* in-layer sulfur interstitial in freestanding single-layer 2H-WS2 biaxially stretched by 2%: rev-vdW-DF2 (remark: the same atoms are lower as another defect; not checked against measurements) formation enthalpy of the neutral defect relative to α-S 5.41 eV, formation energy at q = 0 under tungsten-rich conditions 6.63 eV, formation energy at q = 0 under sulfur-rich conditions 5.41 eV
* amorphous Ta2O5 film surface with an areal OH density of 4.7/nm², reaction MoCl5 → MoCl4* + Cl* at a full inhibitor layer of acetylacetone (enol) (bound by Hacac + OH* → C5H7O2* + H2O; 3.1 per nm²), 1.27 nm² supercell, gas pressure 10 Pa: transition-state theory on rev-vdW-DF2//r²SCAN+rVV10 (remark: not checked against measurements; from a constrained structure, not a true saddle; one patch of a glass that a learned potential made; other bonds change too; the slab has a lower form; with estimated vibrations) Arrhenius activation energy for reaction from the adsorbed state (400 °C) 0.57 eV, log10 k_fwd (k_fwd in s⁻¹, adsorbed reactant) at 400 °C 8.9, log10(r_fwd / s⁻¹) per site at 400 °C, reverse reaction neglected 1.4
* corundum (Al2O3), C–N defect pair (C_{O}–N_{O}), spin-1/2 center with charge 0 and roughly C1 symmetry: DD-PBE0 on HSE06 geometries total spin-up minus spin-down population of the Al atoms 0.14 electrons, total spin-up minus spin-down population of the C atoms 0.64 electrons, total spin-up minus spin-down population of the N atoms 0.07 electrons, total spin-up minus spin-down population of the O atoms 0.15 electrons
* ZrSiO4 (I41/amd), vacancy of Si next to interstitial H, in its lowest form at each charge: r²SCAN (remark: not checked against measurements) relaxation volume of the defect with charge -3, electron chemical potential at the VBM 9.4 Å^3, Ω_rel for q = -3 with EF at the conduction-band minimum -3.9 Å^3, ∂E^f/∂ε_biax, (001) plane, tensile ε > 0, q = -3, EF = VBM -104 meV/%, dE_f/dε for uniaxial stress ∥ [100] (ε > 0 in tension, q = -3, EF = E_VBM, min. over orientations) -61 meV/%, formation energy change per unit tensile strain under [100] uniaxial stress, highest value over orientations, q = -3, EF at the valence band maximum -38 meV/%
* quartz (SiO2) (P3_221), C–Ga defect pair (C_{Si}–Ga_{Si}), spin-1/2 center with charge 0 and roughly C1 symmetry: PBEsol on HSE06 geometries total spin-up minus spin-down population of the C atoms 0.00 electrons, total spin-up minus spin-down population of the Ga atoms 0.00 electrons, total spin-up minus spin-down population of the O atoms 1.00 electrons, total spin-up minus spin-down population of the Si atoms -0.01 electrons
* La5Ni2Al3 (Cmcm), r2SCAN structure, axes b < c < a: r²SCAN (ρ₀λ)_a, constant mean free path 29.0 ×10⁻¹⁶ Ω m², (ρ₀λ)_b, constant mean free path 35.0 ×10⁻¹⁶ Ω m², ρ₀λ product along c (constant mean free path approximation) 23.3 ×10⁻¹⁶ Ω m², ρλ product (constant mean free path, from the direction-averaged conductivity) 28.3 ×10⁻¹⁶ Ω m²
* titanium–tungsten neutral-atom pair in isolation, lowest potential curve found, separated-atom asymptote set to zero: scalar-relativistic CCSD(T) (remark: not checked against measurements) two-body interaction energy at 0.9 Å separation 211.9 eV
* amorphous Si44O66 cell representing SiOₓ at x = 1.5, reaction Si-O + HF → Si-F + H-O of one molecule with one Si-O bond, cleavage of one 1.65 Å bond selected for a low-lying TS, attacked Si coordinated to 3 O and 1 Si, departing O to 2 Si, bond angle 136° at that O: r²SCAN+rVV10 (remark: this method missed its lab check on reaction energies; the glass is a bond-switching model) ΔEr with respect to the isolated gas molecule and the empty glass host (exothermic if < 0) -0.32 eV
* layered hexagonal AlN alloyed with Ca and Zr (12.5% and 12.5% of the cation sublattice, respectively), flat layers imposed, unstressed, disorder represented by a single Al36Ca6Zr6N48 quasirandom cell: r²SCAN+rVV10 (remark: not checked against measurements) unit-cell dimension a 3.429 Å, c lattice parameter 4.367 Å
* CoAl (Pm-3m), free-standing (110) nanofilm (thickness 0.8 nm), slab of 4 atomic layers, ordered N adlayer (8.9 atoms/nm²) on the top surface: RPBE on rescaled PBEsol geometries density of states at the Fermi energy per conductor atom 0.797 states/(eV atom)
* Al3O3N with an amorphous structure, reaction Al-O + H2O → Al-OH + H-O of one molecule with one Al-O bond, one representative 1.72 Å bond, attacked Al coordinated by 3 O and 1 N, leaving O by 3 Al at 109° and 144° to that bond: rev-vdW-DF2 on r²SCAN+rVV10 geometries (remark: not checked against measurements; a learned potential made the glass; other bonds change too; the search is unsure in glasses with a metal; includes a lasting rearrangement of the glass) energy of the unreacted molecule adjacent to the bond vs. the isolated molecule and guest-free glass 1.35 eV
* an isolated pair of neutral Ne and Cs atoms, lowest electronic state found, relative to the separate atoms: scalar-relativistic PBE0 (remark: not checked against measurements) two-body interaction energy at 0.6 Å separation 621.0 eV, two-body interaction energy at 0.7 Å separation 387.6 eV, two-body interaction energy at 0.8 Å separation 241.1 eV, two-body interaction energy at 0.9 Å separation 149.6 eV, two-body interaction energy at 1 Å separation 94.85 eV, two-body interaction energy at 1.1 Å separation 62.15 eV
* low-density a-InGaZnO4 model with ρ = 5.53 g·cm⁻³, In atom (bonded to 6 O; to 5 O without the defect; 3.61 Å from the defect) at an O vacancy holding one H (charge +1; as H on metal; the missing O was bonded to 1 In, 2 Ga and 1 Zn; nearest metals Ga at 1.7 Å, In at 2.5 Å, Ga at 2.6 Å, Zn at 2.7 Å and Ga at 3.4 Å): HSE06 on r²SCAN geometries (remark: such values missed their lab check, which had only other elements; a learned potential made the glass) ¹¹⁵In nuclear quadrupole coupling constant (C_Q) 187 MHz
* 4H-SiC, P–H defect pair (P_{Si}–H_{i}), at the h site of Si, total magnetic moment 1 μ_B for q = +1 and 0 μ_B for q = 0, metastable configuration for q = 0: DD-r²SCAN (remark: one charge is never the lowest (negative U); such values missed their lab check) photoluminescence linewidth at 0 K for recombination of a conduction-band electron with the defect in charge state +1 0.40 eV, emission linewidth at 0 K for hole capture by the 0 charge state 0.46 eV
* single Nb adatom on free-standing monolayer h-BN with an H-terminated six-atom ring vacancy (6 rim atoms, one H each): RPBE on r²SCAN+rVV10 geometries (remark: not checked against measurements) trans-sheet penetration energy barrier measured from the as-landed position 0.29 eV, energy barrier for passing through the monolayer from its lowest-energy site 0.44 eV
* amorphous Ga-Zn oxide (Ga:Zn = 1:5), Zn atom (neighbours O at 1.95, 1.98, 2.03 and 2.13 Å; nearest metal Zn at 2.87 Å; 3.05 Å from the defect) at an O vacancy (charge +1; the missing O was bonded to 4 Zn; nearest metals Zn at 1.8 Å, Zn at 2.3 Å, Zn at 2.5 Å, Zn at 2.7 Å and Zn at 3.1 Å): LAK on r²SCAN geometries (remark: a learned potential made the glass; it may ionize in a larger cell; this form is never the stable one in HSE06) integrated s spin density within the atom's PAW sphere 0.005 electrons, p component of the local spin magnetization in the PAW sphere 0.004 electrons, d-projected spin population within the atomic PAW sphere 0.005 electrons
* TiSi2 (Fddd), random distribution of interstitial carbon, 11.9 defects per 100 lattice sites, static lattice, directionally averaged: r²SCAN + Kubo-Greenwood on PBEsol geometries (remark: not checked against measurements; a cell changed shape, which a film might not allow) residual resistivity ρ0 211 μΩ cm, ρ_res/c (c = defect concentration) 18 μΩ cm per % of sites
* bare Cu(111), H2O adsorbed on a full inhibitor layer of HCOOH (bound by HCOOH → CHO2* + ½ H2; 6.7 per nm²), 1.48 nm² cell: transition-state theory on rev-vdW-DF2//r²SCAN+rVV10 (remark: r2SCAN+rVV10 missed its lab check on layers' densities and losses; includes a rearrangement of the surface) activation energy for molecular desorption from the Arrhenius equation at 250 °C 0.46 eV, 150 °C rate constant for desorption as the intact molecule, as log10(k/s⁻¹) 11.6, 250 °C rate constant for desorption as the intact molecule, as log10(k/s⁻¹) 12.6
* amorphous multicomponent oxide with In, Ga and Zn cations in a mole ratio of 4:2:3, In atom (bonded to 5 O; 3.28 Å from the defect) at an O vacancy (charge +2; the missing O was bonded to 4 In; nearest metals In at 2.3 Å, In at 2.3 Å, In at 2.6 Å, In at 2.6 Å and In at 3.3 Å): LAK on r²SCAN geometries (remark: such values missed their lab check, which had only other elements; a learned potential made the glass) ¹¹⁵In nuclear quadrupole coupling constant (C_Q) -108 MHz
* gas-phase ligand exchange Rh(acac)(cod) + Si2H6 → RhH(cod) + CH3C(O)CHC(CH3)OSiH2SiH3, acac: acetylacetonate, cod: 1,5-cyclooctadiene: ωB97X-D3(BJ) activation entropy at 298 K and 1 bar relative to the separated reactants on the singlet surface -166.2 J/(mol K), ΔZPVE from the separated reactants to the singlet TS 5.2 kJ mol⁻¹
* Ba-doped polar orthorhombic Hf0.5Zr0.5O2 (Pca2₁) with Ba on 3.12% of cation sites and charge-compensating vacancies on 1.56% of O sites, (111) film, +3% epitaxial strain, one Zr16Hf15BaO63 SQS supercell: r²SCAN+rVV10 (remark: not checked against measurements) calculated energy band gap (counting any defect levels) 4.25 eV
* substitutional B at a top-layer Si site of the Si-terminated PtSi(011) surface, axes chosen so that b < a < c: rev-vdW-DF2 (remark: this method missed its lab check on pure metals) substitutional impurity formation energy (μ_B set by gaseous BH3 minus 3/2 H2, μ_Si by bulk solid Si) 0.15 eV, energy of the impurity at this site relative to the same kind of site 5.1 Å deep (negative means more stable here) -0.16 eV
* Zr5Sn3Si (P6_3/mcm), r2SCAN-optimized geometry: HSE06 + Boltzmann transport with a constant mean free path (remark: the same calculation in r2SCAN missed its lab check; so anisotropic that a polycrystal's value can lie far from the mean) nH(295 K) from the magnitude of the mean Hall coefficient 4.17 ×10²² cm⁻³, Hall mobility at 295 K normalized to a 1 nm mean free path 0.636 cm²/(V s)
* polar orthorhombic HfO2 (Pca2_1), La-on-Hf substitution (La_{Hf}), lowest-energy configuration for each charge state: HSE (remark: not checked against measurements) change in defect formation energy at -1.5% volumetric strain under hydrostatic deformation, charge state -1, Fermi level at the VBM 304 meV, change in defect formation energy at +1.5% volumetric strain under hydrostatic deformation, charge state -1, Fermi level at the VBM -290 meV, formation energy at -2% (001) biaxial strain relative to the unstrained crystal, charge state -1, Fermi level at the valence band maximum 532 meV, formation energy at +2% (001) biaxial strain relative to the unstrained crystal, charge state -1, Fermi level at the valence band maximum -506 meV, ΔEf (q = -1, EF = E_VBM) at -1% strain under uniaxial stress along [100] 59 meV, ΔEf (q = -1, EF = E_VBM) at +1% strain under uniaxial stress along [100] -56 meV